The 197Au Mössbauer spectrum of AuRh₂Ca₃ (P4/mmm) was studied in DFT (r2SCAN), where its gold quadrupole splitting Δ equals -0.71 mm/s, its Vzz(Au) equals -6.67 ×10²¹ V/m² and its EFG asymmetry parameter η at the Au site equals 0.00.
Within r²SCAN with HSE06 band edges, F on O's site in NaW2O5(AsO4) (P212121) (site 4a at 0.05 0.75 0.9, in the growth that favours it most) (remark: further charges may be stable) is found to have a formation energy ΔEf with the Fermi level at the center of the bandgap of -0.67 eV.
Within DFT (r2SCAN), Au₂Mg₅Sr (Immm) is found to have an Au quadrupolar coupling constant CQ (absolute value) of 83.8 MHz and a highest NQR transition frequency for Au of 42.2 MHz.
Within DFT (r2SCAN), TiIrAl (P63/mmc) is found to have an Ir quadrupolar coupling constant CQ (absolute value) of 484 MHz and a highest NQR transition frequency for Ir of 242 MHz.
Within r²SCAN+rVV10, Mg2Sn2As3P (C2) is found to have a square root of the per-axis mean-square displacement (MSD) of Mg at 298 K of 0.119 Å, a square root of the per-axis mean-square displacement (MSD) of Sn at 298 K of 0.102 Å, a square root of the per-axis mean-square displacement (MSD) of As at 298 K of 0.105 Å and a square root of the per-axis mean-square displacement (MSD) of P at 298 K of 0.103 Å.
Within r²SCAN+U, PtNiBi₂O₆ (R3) is found to have a square root of the per-axis mean-square displacement (MSD) of Bi at 298 K of 0.078 Å, a square root of the per-axis mean-square displacement (MSD) of Ni at 298 K of 0.072 Å, a square root of the per-axis mean-square displacement (MSD) of Pt at 298 K of 0.059 Å and a square root of the per-axis mean-square displacement (MSD) of O at 298 K of 0.086 Å.
HgUBr3 (R-3) was studied in r²SCAN+rVV10, where its Vzz(Hg) equals 3.52 ×10²¹ V/m², its EFG asymmetry parameter η at the Hg site equals 0.00, its Hg quadrupolar coupling constant CQ (absolute value) equals 32.9 MHz and its highest NQR transition frequency for Hg equals 16.4 MHz.
Within r²SCAN+rVV10, IrRb₂Br₂Cl₄ (I4/mmm) is found to have an EFG asymmetry parameter η at the Rb site of 0.00, a Vzz(Ir) of 17.1 ×10²¹ V/m² and an EFG asymmetry parameter η at the Ir site of 0.00.
Within r²SCAN+SOC, Ag₃PF₈ (C222) (remark: The holes are so heavy that they may hop rather than move in bands, which the calculation assumes) is found to have an intrinsic a-axis thermopower at 900 K of -861 μV/K, an intrinsic Sbb(900 K) of -1016 μV/K and an undoped thermopower at 900 K with ∇T along c of -967 μV/K.
Al₂CaO₄ (P2₁/m) was studied in DFT (r2SCAN), where its conduction-band polaron mass equals 4.0 m₀.
Within r²SCAN with HSE06 band edges, a W-on-Bi antisite in WBi₂O₆ (Pca2₁) (at (0.02, 0.58, 0.49) on Wyckoff site 4a, growth optimized to form this defect) (remark: further charges may be stable) is found to have a defect formation energy of the +3 charge state for EF at the valence band edge of -5.91 eV and a defect formation energy of the +2 charge state for EF at the valence band edge of -3.23 eV.
The 197Au Mössbauer spectrum of Sn₃AuP₂ (I4/mmm) was studied in DFT (r2SCAN), where its gold quadrupole splitting Δ equals -0.81 mm/s, its Vzz(Au) equals -7.61 ×10²¹ V/m² and its EFG asymmetry parameter η at the Au site equals 0.00.
Within r²SCAN+rVV10 with HSE06 band edges, a Zr interstitial in ZrCu₂Te₃ (C2/m) (Δμ at the growth limit of lowest defect ΔHf) (remark: further charges may be stable) is found to have a defect formation energy of the +4 charge state for EF at the valence band edge of 2.48 eV.
Within DFT (r2SCAN), La2ScHfPt2 (Ibam) is found to have a Vzz(Hf) of 12.5 ×10²¹ V/m², an EFG asymmetry parameter η at the Hf site of 0.32, a Hf quadrupolar coupling constant CQ (absolute value) of 1022 MHz and a highest NQR transition frequency for Hf of 217 MHz.
Within r²SCAN+rVV10, UCe₃Rb₃Se₈ (R3̄m) is found to have a formation energy of -1.9 eV per atom.
Within r²SCAN+SOC, AlCo₄ (I4/m) is found to have an orbital moment per Al atom (M ∥ c) of -0.003 μB and an aluminum orbital moment m_orb for S ∥ a of -0.002 μB.
Within r²SCAN with HSE06 band edges, a Nb interstitial in triclinic NbBiO₄ (remark: further charges may be stable) is found to have a (+5/+4) level relative to the valence band maximum of 2.60 eV, a (+5/+4) level's depth below the conduction band minimum of 1.25 eV, a (+4/+3) level relative to the valence band maximum of 2.79 eV, a (+4/+3) level's depth below the conduction band minimum of 1.05 eV, a (+3/+1) level relative to the valence band maximum of 2.98 eV and a (+3/+1) level's depth below the conduction band minimum of 0.87 eV.
Fe4NiPd3 (C2/m) was studied in r²SCAN+SOC, where its MAE per unit volume equals 0.26 MJ/m³, its magnetocrystalline anisotropy energy equals 0.034 meV per magnetic atom, its anisotropy field equals 0.42 T, its κ (magnetic hardness) equals 0.37 and its theoretical limit of the magnetic energy product (BH)_max equals 374 kJ/m³.
HgAuI3 (P-1) was studied in r²SCAN+rVV10, where its Vzz(Hg) equals 19.6 ×10²¹ V/m², its EFG asymmetry parameter η at the Hg site equals 0.88, its Hg quadrupolar coupling constant CQ (absolute value) equals 184 MHz, its highest NQR transition frequency for Hg equals 103 MHz, its Vzz(Au) equals -36.2 ×10²¹ V/m² and its EFG asymmetry parameter η at the Au site equals 0.16.
Within r²SCAN+rVV10, SnCdCuAgSe₄ (I4̄) is found to have a square root of the per-axis mean-square displacement (MSD) of Ag at 298 K of 0.187 Å, a square root of the per-axis mean-square displacement (MSD) of Cu at 298 K of 0.156 Å, a square root of the per-axis mean-square displacement (MSD) of Cd at 298 K of 0.151 Å, a square root of the per-axis mean-square displacement (MSD) of Sn at 298 K of 0.115 Å and a square root of the per-axis mean-square displacement (MSD) of Se at 298 K of 0.129 Å.
Within r²SCAN+SOC, MgFe2O4 (Cmcm) is found to have an iron orbital moment m_orb for S ∥ a of 0.017 μB and a Fe orbital magnetic moment (spin quantization axis along b) of 0.016 μB.
ZnFeSc₂ (P4/mmm) was studied in DFT (r2SCAN), where its Curie temperature TC equals 778 K, its mean-field transition temperature TMF equals 1100 K, its Weiss temperature equals 1100 K, its magnon band width equals 411 meV, its spin-wave stiffness equals 1450 meV Å² and its exchange stiffness parameter equals 9.5 pJ/m.
Within DFT (r2SCAN), KSnSO₄F (P1̄) is found to have a S rms displacement from equilibrium along a, ⟨u_a²⟩^(1/2), at 298 K of 0.130 Å, an rms vibrational amplitude of S in the b direction at 298 K of 0.104 Å, a √⟨u_c²⟩ of S at 298 K of 0.133 Å, an O rms displacement from equilibrium along a, ⟨u_a²⟩^(1/2), at 298 K of 0.160 Å, an rms vibrational amplitude of O in the b direction at 298 K of 0.150 Å and a √⟨u_c²⟩ of O at 298 K of 0.174 Å.
Within DFT (r2SCAN), PtAgAsO₆ (P3̄1c) is found to have an AFM–PM transition temperature TN of 114 K, a mean-field transition temperature TMF of 135 K and a maximum magnon velocity of 51 km/s.